Calculated properties

Calculations on gaseous SnH2Ph (name: dihydrido(phenyl)tin) with binary-encounter-Bethe (BEB) theory on Hartree-Fock orbitals with an ωB97M-V threshold (remark: not checked against measurements) yield an electron-impact ionization rate coefficient (Maxwellian electrons, kT = 2 eV) of 8.9e-16 m³/s, an electron-impact ionization rate coefficient (Maxwellian electrons, kT = 3 eV) of 5.5e-15 m³/s, an electron-impact ionization rate coefficient (Maxwellian electrons, kT = 5 eV) of 2.9e-14 m³/s and an electron-impact ionization rate coefficient (Maxwellian electrons, kT = 10 eV) of 1.3e-13 m³/s.